DFT results

formula, symmetry, system, functional, crystallographic density D_x [g/cm3], cohesive energy (E_coh) [eV per atom]
MgLaCaSbO₆, P2₁, nonmagnetic calculation, r²SCAN, 5.67, 5.58